Relaxed structures from a DFT study of the recoil ejection of CuI from the surface of initially bare Cu(111), then modified (added I: 4.6 per nm²)

They can include metastable forms, forms that only their symmetry keeps from distorting, and reference structures, such as a clean host or a free molecule. Many lattices were held, and may come from another functional. Learned potentials proposed many of the starting structures, and made any amorphous part.

A slab (60 Cu and 3 I atoms), relaxed in r2SCAN with the first 24 atoms held:
63
Lattice="8.7209 0 0 -4.3605 7.5525 0 0 0 24.4" pbc="T T F"
Cu 2.907 0 2
Cu 7.267 0 2
Cu 0.727 1.259 2
Cu 5.087 1.259 2
Cu -1.454 2.518 2
Cu 2.907 2.518 2
Cu 0.727 3.776 2
Cu 5.087 3.776 2
Cu -1.454 5.035 2
Cu 2.907 5.035 2
Cu -3.634 6.294 2
Cu 0.727 6.294 2
Cu 1.454 0 4.056
Cu 5.814 0 4.056
Cu -0.727 1.259 4.056
Cu 3.634 1.259 4.056
Cu 1.453 2.518 4.056
Cu 5.814 2.518 4.056
Cu -0.727 3.776 4.056
Cu 3.634 3.776 4.056
Cu -2.907 5.035 4.056
Cu 1.453 5.035 4.056
Cu -0.727 6.294 4.056
Cu 3.634 6.294 4.056
Cu 0 0.001 6.104
Cu 2.177 1.256 6.102
Cu 6.538 1.259 6.108
Cu 0.001 2.512 6.101
Cu 4.359 2.515 6.104
Cu -2.179 3.775 6.108
Cu 2.182 3.775 6.108
Cu 0.001 5.035 6.104
Cu 4.359 5.036 6.108
Cu -2.184 6.288 6.1
Cu 2.175 6.292 6.101
Cu -0.001 7.548 6.102
Cu 7.263 0 8.148
Cu 0.728 3.773 8.148
Cu 5.085 3.773 8.134
Cu 5.079 1.244 8.164
Cu 0.724 1.257 8.191
Cu -1.442 2.513 8.164
Cu 2.898 2.503 8.164
Cu -1.445 5.038 8.167
Cu 2.897 5.043 8.164
Cu -3.636 6.303 8.167
Cu 0.726 6.29 8.191
Cu -1.457 7.547 8.151
Cu 5.802 0.004 10.22
Cu 3.645 1.279 10.219
Cu 7.986 1.266 10.22
Cu 1.462 2.509 10.219
Cu 5.801 2.525 10.162
Cu -0.759 3.769 10.212
Cu 3.646 3.769 10.162
Cu 1.463 5.032 10.22
Cu 5.801 5.014 10.165
Cu -0.74 6.275 10.217
Cu 3.643 6.262 10.212
Cu -2.917 7.532 10.218
I 2.931 0.042 12.439
I 0.664 3.767 12.437
I 2.93 7.495 12.438
